Simulation summary

At the RPBE on r2SCAN geometries level, interstitially incorporated Pt in amorphous Ru72B28 (largest interstitial voids as initial sites, relaxed, arithmetic mean over sites) (remark: the same calculation in r2SCAN missed its lab check; a learned potential made the glass; other atoms move most in some hops; single hops understate the barrier to diffusion) shows a minimum single-hop barrier of 1.68 eV.
According to r2SCAN on r2SCAN+rVV10 geometries, the adsorbed product of the step O-H* + SbCl3 → O-SbCl2* + HCl on (101)-oriented α-cristobalite SiO2 with a single-silanol surface concentration of 4.9 × 10¹⁴ cm⁻² (adsorbate coverage of 0.61 per nm²) (remark: the product may have lower forms) has a ΔE_vac (adsorbate-covered minus adsorbate-free surface) of 0.11 eV.
At the HSE06 hybrid DFT level, an N(Si)2 dangling-bond defect near the interfaces of Si3N4 with the polar faces of Al0.25Ga0.75N (5.3 Å on the a-Si3N4 side of interface 1, Al0.25Ga0.75N(0001) metal face) (remark: one site in one model; shallow levels aren't counted) shows a stable charge state at the VBM of Al0.25Ga0.75N of 1 e and a lowest-energy charge state with the Fermi level at the Al0.25Ga0.75N CBM of -1 e.
According to PBEsol on HSE06 geometries, the vacancy-Be pair (VAs–BeGa) in zinc-blende GaAs (charge +1, spin 1/2, about Cs symmetry, nucleus: Ga with 4 As at 2.45 to 2.47 Å, 4.04 Å from the atom with the most spin) (remark: this charge is never the stable one; the isotropic part lacks core polarization) has an A_iso(⁶⁹Ga) of 56.6 MHz and a b(⁶⁹Ga) (axial hf term, A∥ = a + 2b) of 4.07 MHz.
According to DD-r2SCAN, Zn replacing Cu (ZnCu) in cuprite Cu2O (net magnetization 0 μB (q = +1), 1 μB (q = 0)) has a mass-weighted atomic displacement between the relaxed +1 and 0 charge states of 6.43 amu^½ Å and a max. atomic displacement, +1/0 of 0.57 angstrom.
According to r2SCAN meta-GGA, an ordered alloy with Ni on 1 of 16 W sites in W (space group Im-3m) (neutral W15Ni cell of symmetry Pm-3m, in tension along [100], other stresses relaxed) has a volumetric strain at a tensile strain of 13.5% of 4.0 %, a volumetric strain at a tensile strain of 15% of 4.1 % and a volumetric strain at a tensile strain of 17.5% of 4.0 %.
According to r2SCAN meta-GGA, C2/m β-Ga2O3 with 4.17% Te-for-Ga substitution (1.6×10²¹ dopants per cm³) (periodic array of neutral dopants, site beside 6 O, at the undoped r2SCAN lattice, second-lowest competing form, moved to the site beside 4 O, site symmetry m) (remark: not checked against measurements) has an energy relative to the preferred form with site symmetry m of 0.16 eV, an average bond length around Te of 2.051 angstrom, a d_min(Te–NN) of 1.940 angstrom, a longest bond length around Te of 2.094 angstrom and a displacement Δr of Te relative to the host lattice site of 0.42 angstrom.
According to RPBE-D3//r2SCAN+rVV10, NH2 adsorbed on chlorinated α-Al2O3(0001), with 5.1 terminal Cl and 5.1 bridging OH per nm² (coverage 0.73 per nm², reacted: NH3 (with H from the surface, unbound)) (remark: not checked against measurements; other products may be lower) has an E_ads for reactive adsorption from the gas phase (negative if exothermic) of -1.55 eV.
At the r2SCAN-D4/SMD//B3LYP-D4 level, the aqueous cleavage of the Si-O bond of SiF-O at a corner of the cube Si8O12, whose other corners bear H (a cluster model of SiO2) by F⁻ (3 further explicit waters, etchant at 1 mol/L, associative path) (remark: this method missed its lab check; the change with temperature is unreliable) shows a lg(k/s⁻¹) per bond from Eyring theory at 80 °C and c(etchant) = 1 mol/L of 2.5.
At the rev-vdW-DF2 level, acetylacetonate release PtO(acac)* → PtO* + acac* on platinum (111) (acac: acetylacetonate) (remark: this method missed its lab check) shows a barrier height from the adsorbed reactant to the transition state of 1.21 eV.
At the G0W0@ωB97X-D3(BJ)//ωB97X-D3(BJ) level, gaseous SbMe2(NiPr2) (name: (diisopropylamido)dimethylantimony) (remark: not checked against measurements) shows a BE of occupied level 14 (levels counted from the highest, degeneracies grouped) of 18.3 eV, a BE of occupied level 15 (levels counted from the highest, degeneracies grouped) of 19.7 eV, a BE of occupied level 16 (levels counted from the highest, degeneracies grouped) of 21.9 eV, a BE of occupied level 17 (levels counted from the highest, degeneracies grouped) of 22.3 eV, a BE of occupied level 18 (levels counted from the highest, degeneracies grouped) of 23.1 eV and a BE of occupied level 19 (levels counted from the highest, degeneracies grouped) of 24.8 eV.
At the DD-PBE0 on HSE06 geometries level, the H-Al pair (H(i)–Al(Y)) in cubic Y2O3 (space group Ia-3) (charge +2, spin 1/2, on the Y site with 6 O at a mean 2.28 Å, about C1 symmetry, nucleus: Y with 6 O at 2.19 to 2.41 Å, 2.32 Å from the atom with the most spin) shows a Voronoi atomic spin population ρ of -0.005 electrons.
At the PBEsol on r2SCAN geometries level, migration of the Mo interstitial in HfB2 (space group P6/mmm) (remark: not checked against measurements) shows a ΔE (true interstitial − most stable form, on a host atom's site) of 0.97 eV.
At the HSE06+D3(BJ)//r2SCAN+rVV10 level, Ti adatom on monolayer WSe2, biaxial tensile strain ε = 1.5%, single-adatom limit (remark: the same calculation in r2SCAN+rVV10 missed its lab check on metal adatoms) shows an atomic adsorption energy with respect to the isolated atom (negative means binding) of -1.615 eV.
According to r2SCAN+rVV10, the reaction W-O + HCl → W-Cl + H-O of one molecule with one W-O bond in a-WO3 (representative 1.69 Å W–O bond, attacked W with 5 O neighbours, leaving O with 1 W neighbours) (remark: a learned potential made the glass; its cells are open ones, with large voids; the attacked bond doesn't fully break) has a ZPE of the transition state minus that of the free gas and the empty glass of -0.01 eV and a ZPE correction to ΔE_rxn (relative to the separated gas molecule and glass) of 0.15 eV.
According to rev-vdW-DF2, Ti(N(CH3)2)3Cp adsorbed on Si-terminated C54-TiSi2(111) precovered with 17.6 Ti per nm² (periodic surface cell of 1.82 square nanometres) has a net Bader charge of the adsorbate of -2.31 e, an adsorption-induced work function change of -0.42 eV and a highest harmonic vibrational frequency of the adsorbate of 3106 cm^-1.
At the DFT (PBEsol) level, Ge diffusion along the coincidence interface of Rh(111) with Ti-terminated TiN(111) (matched at 16:13 surface cells, rotated by 13.9°, TiN strained by -0.4% and -0.4%) (remark: the same calculation in r2SCAN missed its lab check; an idealized interface; metastable, as the host can rebuild around the defect) shows an energy of the Ge_Rh–V_Rh pair relative to the most stable Ge state there of 1.34 eV.
According to DD-r2SCAN, the vacancy-O pair (VGa–ON) in hexagonal GaN (net magnetization 1 μB (q = +1), 2 μB (q = 0)) (remark: the spin is unsure; may be a broken-symmetry spin state; such values missed their lab check) has a vertical emission energy for radiative capture of an electron by the defect in charge state +1 of 1.99 eV, a vertical photoionization energy for electron emission from charge state 0 of 3.19 eV, a vertical emission energy for radiative hole capture at charge state 0 of 0.50 eV and a vertical optical transition energy for hole ionization at q = +1 of 1.70 eV.
According to r2SCAN meta-GGA, hydrogen diffusion along the Σ5 (310)[001] symmetric tilt grain boundary in fcc iridium (remark: this method missed its lab check) has an energy barrier for interstitial hydrogen migration parallel to [001] of 0.27 eV and an energy barrier for interstitial hydrogen migration parallel to [1-30] of 0.09 eV.
According to CCSD(T) with measured sublimation enthalpies, the reaction Ni(Me-amd)2(g) + 7 CH3CH(CH3)OH(g) → Ni(s) + 7 CH3C(CH3)O(g) + 2 N2(g) + 8 CH4(g) (Me-amd: N,N'-dimethylacetamidinate) has a ΔH_rxn(298 K) of -3.15 eV.
At the rev-vdW-DF2 level, CF3C(O)CC(CF3)O adsorbed on Al/Cu-terminated θ-CuAl2 (101) slab shows a minimum adsorbate–surface O–Al distance of 1.79 angstrom, a minimum adsorbate–surface C–Al distance of 1.98 angstrom, a minimum adsorbate–surface C–Cu distance of 2.18 angstrom, a longest O-C bond length in the adsorbate of 1.51 angstrom, a r_max(C–C), adsorbate-internal bonds of 1.52 angstrom and a longest C-F bond length in the adsorbate of 1.36 angstrom.
According to r2SCAN meta-GGA, Os replacing Mg (OsMg) in periclase (MgO) (net magnetization 0 μB (q = 0), 1 μB (q = -1)) (remark: such values missed their lab check) has an E(q = 0, R_eq of q = -1) − E(q = 0, R_eq of q = 0) of 1.82 eV, a S_HR in charge state 0, from the geometry of charge state -1 of 30, a ħΩ (charge 0, 0/-1 configuration coordinate) of 56 meV, a ħΩ (charge -1, 0/-1 configuration coordinate) of 52 meV and a 0 K emission peak width (FWHM) for capture of a VBM hole by the -1 charge state of 0.76 eV.
At the r2SCAN meta-GGA level, an O atom (bonded to 1 In and 2 Ga; 3.09 Å from the defect) at an O vacancy holding two H (charge +2; as one H on metal and a hydroxyl; the missing O was bonded to 2 In and 1 Ga; nearest metals Ga at 1.9 Å, In at 2.7 Å, Ga at 3.0 Å, Ga at 3.2 Å and In at 3.4 Å) in amorphous In-Ga oxide (In:Ga = 1:2) (remark: not checked against measurements; a learned potential made the glass; without the cell's charged background, about 0.2 eV higher per unit of positive charge; with the core hole its sign may differ) shows an initial-state O 1s core-level binding energy shift relative to the O average in the defect-free film of -0.24 eV and an O 1s BE shift (initial state only, same atom, defective minus pristine) of 0.26 eV.
At the optB86b-vdW on r2SCAN geometries level, Sb replacing Ni (SbNi) in AlNi (space group Pm-3m) (remark: not checked against measurements; may not be converged with the cell's size) shows a heat of solution of antimony (references: bulk Sb and bulk Ni) of 4.04 eV.
At the PBEsol + SOC + Landauer transport level, the N-terminated rock-salt TaN(111) / C54 TiSi2(001) junction (written from lowest layer to highest, supercell of 7:3 surface cells, strained by no more than 0.3%, each crystal's close-packed rows at 18° to those just beneath, a-axis shortest, c-axis longest) (remark: the same calculation in r2SCAN missed its lab check on sharp joins of pure metals; an idealized interface; a layer is distorted or partly rebuilt) shows a RA product of 2.39 fΩ m², a mean interface reflection probability for electrons from the upper TiSi2 of 49.0 % and an area-normalised Landauer conductance, G/A of 0.2751 ×10¹⁵ S/m².
According to r2SCAN on HSE06 geometries, the Li-Au pair (Li(i)–Au(Si)) in Si-I (charge -1, spin 1/2, about C1 symmetry, nucleus: Au with 4 Si at 2.35 to 2.44 Å and 1 Li at 2.44 Å, part of the defect, 2.44 Å from the atom with the most spin) (remark: transition-metal guests' couplings missed their lab check; the orbital term is left out, and may be large) has a ¹⁹⁷Au isotropic hyperfine coupling constant of -19.9 MHz and a b(¹⁹⁷Au) (A_∥ = A_iso + 2b) of 17.2 MHz.
According to binary-encounter-Bethe (BEB) theory on G0W0 levels//ωB97X-D3(BJ), gaseous RuCpMe (name: (cyclopentadienyl)(methyl)ruthenium) (remark: not checked against measurements) has an electron-impact TICS at 50 eV of 22.7 Å², an electron-impact TICS at 70 eV of 23.6 Å², an electron-impact TICS at 100 eV of 22.7 Å², an electron-impact TICS at 200 eV of 17.9 Å², an electron-impact TICS at 500 eV of 10.4 Å² and an electron-impact TICS at 1000 eV of 6.31 Å².
At the r2SCAN+rVV10 level, the reaction Si-O + CH3OH → Si-OCH3 + H-O of one molecule with one Si-O bond in amorphous SiOCN with 11% H (modelled as Si40O40N18C10H14) (at one 1.62 Å bond picked as typical, with the attacked Si bonded to 2 O and 2 N, and the leaving O to 2 Si at an angle of 130° to the bond, before the molecule comes) (remark: the glass is a bond-switching model) shows a q_Bader(attacked Si) of 3.17 e and a Bader charge on the leaving O atom of -1.63 e.
According to HSE06 hybrid DFT, Be replacing Ga (BeGa) in monoclinic Ga2O3 (charge +1, spin 1, on the Ga site with 4 O at a mean 1.84 Å, about C1 symmetry, nucleus: O with 1 Be at 1.79 Å and 2 Ga at 2.15 to 2.18 Å, with the most spin) (remark: a lower, rearranged state exists) has a principal component of A(¹⁷O) with the smallest absolute value of 35.6 MHz, an oxygen-17 hyperfine interaction tensor eigenvalue with the middle absolute value of 40.3 MHz, an oxygen-17 hyperfine interaction tensor eigenvalue farthest from zero of -160 MHz and a core contribution to the ¹⁷O Fermi contact term of 58.4 MHz.
At the LAK on r2SCAN geometries level, a Zn atom (bonded to 4 O; 2.72 Å from the defect) at an O vacancy holding one H (charge +1; as H on metal; the missing O was bonded to 3 Zn; nearest metals Zn at 1.7 Å, Zn at 1.8 Å, Zn at 2.7 Å, Zn at 2.9 Å and Zn at 3.2 Å) in indium zinc oxide (amorphous, 1 In per 2 Zn) (remark: such values missed their lab check; a learned potential made the glass) shows a ⁶⁷Zn NQCC (C_Q) of 31.1 MHz.
At the PBEsol + Kubo-Greenwood level, randomly placed Ru atoms on Al sites in Al3Sc (space group Pm-3m) (2.9 per 100 lattice sites, or 4% of the Al sites, atoms at rest, averaged over directions) shows an electrical resistivity in the T → 0 limit of 65.1 μΩ·cm and a residual resistivity per unit defect concentration of 23 μΩ cm per % of sites.
At the RPBE//r2SCAN+rVV10 level, the removal of one surface atom as NF3(g) on initially bare NbN(100), after replacing 10.3 N per nm² by 3 F each (0.78 nm² cell) (remark: not checked against measurements; a rebuilt layer, which a real surface needn't reach; an upper bound; the slab may be too thin) shows a removal energy at the easiest site found, with any ligands taken from the surface of 11.32 eV.